{"compound": "Mg4Se3S", "space_group": "R3m", "system": "interstitial Si", "method": "r²SCAN+rVV10, against HSE06's band edges", "defect's donor level, below the conduction-band bottom [eV]": 1.44, "defect's acceptor level, above the valence-band top [eV]": 2.82, "defect's deepest level, from the nearer band edge [eV]": 1.67}
{"compound": "rhombohedral ordered Ga0.25Al1.75O3", "space_group": "R-3", "system": "manganese dopant on a gallium site (Mn_Ga)", "method": "r²SCAN, against HSE06's band edges", "defect's donor level, below the conduction-band bottom [eV]": 4.18, "defect's acceptor level, above the valence-band top [eV]": 4.18, "defect's deepest level, from the nearer band edge [eV]": 3.22}
{"compound": "monoclinic Cd3Se2S", "space_group": "Cc", "system": "interstitial carbon atom (C_i)", "method": "r²SCAN+rVV10, against HSE06's band edges", "defect's donor level, below the conduction-band bottom [eV]": 0.51, "defect's deepest level, from the nearer band edge [eV]": 0.51}
{"compound": "monoclinic Ta2SnO6", "space_group": "C2/c", "system": "tantalum self-interstitial (Ta_i)", "method": "r²SCAN, against HSE06's band edges", "defect's donor level, below the conduction-band bottom [eV]": 0.63, "defect's acceptor level, above the valence-band top [eV]": 2.59, "defect's deepest level, from the nearer band edge [eV]": 1.20}
{"compound": "monoclinic Y4Al2O9", "space_group": "P2_1/c", "system": "iron dopant on an aluminum site (Fe_Al)", "method": "r²SCAN, against HSE06's band edges", "defect's donor level, below the conduction-band bottom [eV]": 4.27, "defect's acceptor level, above the valence-band top [eV]": 4.10, "defect's deepest level, from the nearer band edge [eV]": 1.93, "peak of the defect's emission [eV]": 2.89, "defect's classical barrier to capture [eV]": 1.73}
{"compound": "fergusonite LuNbO4", "space_group": "C2/c", "system": "interstitial Ni", "method": "r²SCAN, against HSE06's band edges", "defect's donor level, below the conduction-band bottom [eV]": 1.14, "defect's deepest level, from the nearer band edge [eV]": 2.21}
{"compound": "Ruddlesden-Popper ZrBa2O4", "system": "interstitial fluorine atom (F_i)", "method": "r²SCAN, against HSE06's band edges", "defect's donor level, below the conduction-band bottom [eV]": 3.53, "defect's acceptor level, above the valence-band top [eV]": 1.07, "defect's deepest level, from the nearer band edge [eV]": 1.07}
{"compound": "kyanite (Al2SiO5)", "system": "interstitial carbon atom (C_i)", "method": "r²SCAN, against HSE06's band edges", "defect's donor level, below the conduction-band bottom [eV]": 4.52, "defect's acceptor level, above the valence-band top [eV]": 5.20, "defect's deepest level, from the nearer band edge [eV]": 3.18}
{"compound": "triclinic ordered GeSe0.25S0.75", "space_group": "P-1", "system": "aluminum dopant on a germanium site (Al_Ge)", "method": "r²SCAN+rVV10, against HSE06's band edges", "defect's donor level, below the conduction-band bottom [eV]": 0.94, "defect's acceptor level, above the valence-band top [eV]": 0.86, "defect's deepest level, from the nearer band edge [eV]": 0.77}
{"compound": "monoclinic TaSnO3", "space_group": "C2", "system": "interstitial sulfur atom (S_i)", "method": "a hydrogen-like model (on r²SCAN's band mass)", "remark": "a hydrogen-like estimate", "defect's donor level, below the conduction-band bottom [eV]": 0.00, "defect's deepest level, from the nearer band edge [eV]": 0.00}
{"compound": "tetragonal cadmium diphosphide", "system": "interstitial nitrogen atom (N_i)", "method": "r²SCAN, against HSE06's band edges", "defect's donor level, below the conduction-band bottom [eV]": 1.42, "defect's acceptor level, above the valence-band top [eV]": 1.09, "defect's deepest level, from the nearer band edge [eV]": 1.05}
{"compound": "tetragonal LaVO4", "space_group": "I41/amd", "system": "Rh on V's site", "method": "r²SCAN, against HSE06's band edges", "defect's donor level, below the conduction-band bottom [eV]": 2.81, "defect's acceptor level, above the valence-band top [eV]": 2.95, "defect's deepest level, from the nearer band edge [eV]": 1.77, "peak of the defect's emission [eV]": 2.03, "defect's classical barrier to capture [eV]": 1.31}